Computed values

r²SCAN gives Mn₅Al [Cmmm] (remark: doubtful) an average DOS within approximately ±0.2 eV of the Fermi level of 0.845 states/eV per atom, a spin polarization ratio near the Fermi energy of 23.47 % and a maximum local spin moment of 3.025 μ_B.
r²SCAN predicts that a (11-20)-oriented surface of Mg₄Ir₂GeSi [P-6m2] (4.2 Å thin film) has an average DOS within approximately ±0.2 eV of the Fermi level of 0.660 states/eV per atom.
GGA-PBEsol predicts that a (001)-oriented surface of Rh₂MoO₆ [P4₂/mnm] (18.0 Å thin film) has an average DOS within approximately ±0.2 eV of the Fermi level of 0.561 states/eV per atom.
r²SCAN predicts that Hf3Mn2Fe [P4/mmm] has an average DOS within approximately ±0.2 eV of the Fermi level of 0.721 states/eV per atom, a spin polarization ratio near the Fermi energy of -70.95 % and a maximum local spin moment of 1.201 μ_B.
HSE predicts that a (100)-oriented surface of MgPd₅Zn₂ [I4/mmm] (4.1 Å thin film) has an average DOS within approximately ±0.2 eV of the Fermi level of 0.105 states/eV per atom.
WC gives a (001)-oriented surface of HfGe [Fm-3m] (16.1 Å thin film) an average DOS within approximately ±0.2 eV of the Fermi level of 0.230 states/eV per atom.
HSE12s gives a (001)-oriented surface of Pt₆Ni₅P [Immm] (17.2 Å thin film) (remark: doubtful: the run may have ended in a false, metastable or unconverged electronic or spin state) an average DOS within approximately ±0.2 eV of the Fermi level of 0.272 states/eV per atom, a spin polarization ratio near the Fermi energy of -8.27 % and a maximum local spin moment of 1.682 μ_B.
rVV10 predicts that a sheet of HfZrSeTe₃ [Cm] (N = 2 layers) has an average DOS within approximately ±0.2 eV of the Fermi level of 0.206 states/eV per atom.